SiO2(101) (α-cristobalite) with a trimethylsilyl (TMS) coverage of 2.4 nm⁻², bound through O, and an OH coverage of 2.4 nm⁻², etch step (*O)Si(CH3)3 + HBr(g) → (*O)SiBr(CH3)2 + CH4(g) (HBr replacing CH3), 1.63 nm² cell / HSE06-D3(BJ)//r2SCAN+rVV10 (remark: not checked against measurements) / adsorption energy before reaction (negative if bound): -0.37 eV / reaction energy from the separated reactants to the separated products: -1.14 eV / minimum ΔE_rxn over the sites sampled (separated reactants → separated products): -1.28 eV / E(adsorbed products) − E(separated reactants): -1.33 eV / energy change on desorption of the gaseous product: 0.20 eV
otherwise H-terminated Si(110), reaction GeH4(g) → GeH3* + H* (dissociative adsorption) at two top atoms that surface each other across a trough (bare Si and bare Si), 1.25 nm² cell / RPBE//r2SCAN+rVV10 (remark: not checked against measurements) / adsorption energy before reaction (negative if bound): 0.25 eV / energy of reaction, from isolated reactants to product: -1.97 eV
MgCl2 surface with (10-14) orientation, ligand transfer Cl* + Al(CH3)3 → CH3* + AlCl(CH3)2, which hands CH3 to a top Mg atom (originally bonded to 5 Cl), 1.56 nm² cell / ωB97M-V//r2SCAN+rVV10 (remark: not checked against measurements) / adsorption energy before reaction (negative if bound): -1.16 eV / reaction energy from the separated reactants to the separated products: 0.89 eV
GaN(10-10) with each surface Ga terminated by one F and each surface N by one H, etch step *NH + HCl(g) → Cl (on 1 Ga) + *NH-H (HCl splitting its H-Cl bond), 0.99 nm² cell / r2SCAN+rVV10 (remark: not checked against measurements) / reactant adsorption energy (negative if bound): -0.50 eV / ΔE_rxn from isolated reactants to product: 0.87 eV
β-Si3N4(0001) with surface group densities of 6.0 nm⁻² for OH and 6.0 nm⁻² for NH, etch step (*N)2(*NH)SiF + H2O(g) → (*N)2SiF(OH)···*NH2 (H2O adding across the Si-N back bond (to *NH)), 1.50 nm² cell / HSE06-D3(BJ)//r2SCAN+rVV10 (remark: not checked against measurements; the surface is metastable, as it has a lower form) / reactant adsorption energy (negative if bound): -0.55 eV / ΔE_rxn from isolated reactants to product: 0.67 eV
hydroxylated monoclinic HfO2(-111), with 2.3 terminal OH and 2.3 bridging OH per nm², reaction O-H* + TaCl5 → O-TaCl4* + HCl (first ligand exchange), 1.31 nm² cell / HSE06-D3(BJ)//r2SCAN+rVV10 (remark: not checked against measurements; other bonds change too) / adsorption energy before reaction (negative if bound): -3.38 eV / reaction energy from separated reactants to separated products: -1.46 eV / reaction energy excluding product desorption (separated reactants to adsorbed products): -2.14 eV / ΔE_des of the gaseous product: 0.68 eV
mixed OH- and H-terminated Ge(100)-(2×1), one of each on every dimer, OH all on one side of the dimer row, reaction O-H* + AlCl3 → O-AlCl2* + HCl (first ligand exchange), 1.28 nm² cell / ωB97M-V//r2SCAN+rVV10 with a CCSD(T) cluster correction (remark: not checked against measurements) / adsorption energy before reaction (negative if bound): -2.34 eV / reaction energy from separated reactants to separated products: -1.32 eV / reaction energy excluding product desorption (separated reactants to adsorbed products): -1.50 eV / ΔE_des of the gaseous product: 0.19 eV
Si(001)-(2×1):Cl, reaction GeH2(g) + Cl* → GeH2Cl* (insertion in a surface bond) at a surface Ge atom next to Ge, 2.36 nm² cell / rev-vdW-DF2//r2SCAN+rVV10 (remark: not checked against measurements) / adsorption energy before reaction (negative if bound): -0.51 eV / energy of reaction, from isolated reactants to product: -2.04 eV
hydroxylated α-Al2O3(0001) surface (15.3 bridging OH nm⁻²), reaction O-AlMe(OiPr)* + H2O → O-Al(OH)(OiPr)* + CH4 (co-reactant's ligand exchange; following O-H* + AlMe2(OiPr) → O-AlMe(OiPr)* + CH4; the grafted Al is bonded to one O and one OH of the surface), 1.37 nm² cell / r2SCAN+rVV10 (remark: not checked against measurements) / adsorption energy before reaction (negative if bound): -0.84 eV / reaction energy from separated reactants to separated products: -1.58 eV / reaction energy excluding product desorption (separated reactants to adsorbed products): -1.81 eV / ΔE_des of the gaseous product: 0.24 eV
otherwise H-covered Si(001)-2×1, with one As atom in the nearest like top site that isn't bonded to the site, reaction SiHCl3(g) → SiHCl2* + Cl* (dissociative adsorption) at the two atoms of one dimer (bare Si and bare Si), no H on As, 2.36 nm² cell / r2SCAN+rVV10 (remark: not checked against measurements) / adsorption energy before reaction (negative if bound): -0.38 eV / energy of reaction, from isolated reactants to product: -2.44 eV
uncovered Ti(0001) surface, etch step NF3(g) → 3 F (each on 3 Ti) + N (on 3 Ti) (NF3 breaking its N-F bond), 1.19 nm² cell / RPBE//r2SCAN+rVV10 (remark: not checked against measurements; its electronic state is in doubt; r2SCAN+rVV10's magnetism here may be an artefact) / adsorption energy before reaction (negative if bound): 0.13 eV / reaction energy referenced to the separated reactants: -15.62 eV
clean InP(110), reaction AsH3(g) → AsH2* + H* (dissociative adsorption; AsH2 goes to the In atom and H to the P atom) at two bonded surface atoms (bare In and bare P), 1.47 nm² cell / rev-vdW-DF2//r2SCAN+rVV10 (remark: not checked against measurements) / reactant adsorption energy (negative if bound): -0.53 eV / reaction energy ΔEr with respect to the isolated reactants: -0.91 eV
hydroxylated anatase-phase TiO2 (001), terminal OH site density 4.7 per nm², reaction (O)2TiCl2* + H2O → (O)2TiCl(OH)* + HCl (co-reactant's ligand exchange; following O-H* + TiCl4 → O-TiCl3* + HCl and then O-H* + O-TiCl3* → (O)2TiCl2* + HCl; the grafted Ti is bonded to two O of the surface), 1.28 nm² cell / HSE06-D3(BJ)//r2SCAN+rVV10 (remark: not checked against measurements) / adsorption energy before reaction (negative if bound): -0.66 eV / reaction energy from separated reactants to separated products: 0.26 eV / reaction energy excluding product desorption (separated reactants to adsorbed products): -0.16 eV / ΔE_des of the gaseous product: 0.42 eV
wurtzite ZnO(0001) with a bridging hydroxyl coverage of 5.6 OH/nm², reaction O-H* + SnBr4 → O-SnBr3* + HBr (first ligand exchange), 1.08 nm² cell / r2SCAN+rVV10 (remark: not checked against measurements; the polar slab has an unscreened field) / adsorption energy before reaction (negative if bound): -2.98 eV / reaction energy from separated reactants to separated products: -0.24 eV / reaction energy for the lowest-energy site found, between separated reactants and separated products: -1.32 eV / reaction energy excluding product desorption (separated reactants to adsorbed products): -0.71 eV / ΔE_des of the gaseous product: 0.47 eV
H-covered 4H-SiC(0001), reaction CH4(g) + H* → CH3* + H2(g) (exchange with a surface group; the two bonds swap partners) at a surface Si atom, 0.98 nm² cell / RPBE//r2SCAN+rVV10 (remark: not checked against measurements) / adsorption energy before reaction (negative if bound): 0.03 eV / reaction energy from separated reactants to separated products: 0.52 eV / reaction energy excluding product desorption (separated reactants to adsorbed products): 0.52 eV / ΔE_des of the gaseous product: 0.00 eV
bare monoclinic ZrO2(-111), etch step CCl4(g) → CCl3 (near the surface, with no covalent bond to it) + Cl (on 1 Zr), where the CCl3 is held as a cation (CCl4 breaking its C-Cl bond), 1.33 nm² cell / rev-vdW-DF2//r2SCAN+rVV10 (remark: not checked against measurements) / adsorption energy before reaction (negative if bound): -0.65 eV / reaction energy referenced to the separated reactants: 0.25 eV
clean α-MoO3(010), ligand transfer O* + TiF4 → O-TiF3* + F*, which hands F to a top Mo atom (originally bonded to 6 O), 1.29 nm² cell / HSE06-D3(BJ)//r2SCAN+rVV10 (remark: not checked against measurements; the slab may be too thin) / adsorption energy before reaction (negative if bound): -0.41 eV / reaction energy referenced to the separated reactants: 0.58 eV
clean GaAs(001)-β2(2×4), reaction AsH3(g) → AsH2* + H* (dissociative adsorption; AsH2 goes to the Ga atom and H to the As atom) at a threefold atom at the trench's edge and the dimer atom that it bears (bare Ga and bare As), 2.55 nm² cell / ωB97M-V//r2SCAN+rVV10 (remark: not checked against measurements) / adsorption energy before reaction (negative if bound): -0.69 eV / energy of reaction, from isolated reactants to product: -1.04 eV
zinc-blende ZnS(110), with one H2S for each top Zn, a third of them split into SH and H, reaction S-H* + MoO2Cl2 → S-MoO2Cl* + HCl (first ligand exchange), 1.22 nm² cell / HSE06-D3(BJ)//r2SCAN+rVV10 (remark: not checked against measurements; the reference surface relaxed to a lower form) / adsorption energy before reaction (negative if bound): -1.00 eV / reaction energy from separated reactants to separated products: -0.43 eV / reaction energy for the lowest-energy site found, between separated reactants and separated products: -0.56 eV / reaction energy excluding product desorption (separated reactants to adsorbed products): -0.79 eV / ΔE_des of the gaseous product: 0.36 eV
bare In0.25Ga0.75N(10-10), reaction NH3(g) → NH2* + H* (dissociative adsorption; NH2 goes to the Ga atom and H to the N atom) at two bonded surface atoms (bare Ga and bare N), 1.39 nm² cell / HSE06-D3(BJ)//r2SCAN+rVV10 (remark: not checked against measurements; one random arrangement of the alloy) / adsorption energy before reaction (negative if bound): -1.59 eV / energy of reaction, from isolated reactants to product: -2.04 eV
clean β-Ga2O3(010), ligand transfer O* + NbF5 → O-NbF4* + F*, which hands F to a top Ga atom (originally bonded to 3 O), 1.37 nm² cell / r2SCAN+rVV10 (remark: not checked against measurements; a ligand has nearly transferred in the adsorbed state; the surface is metastable, as it has a lower form) / adsorption energy before reaction (negative if bound): -3.67 eV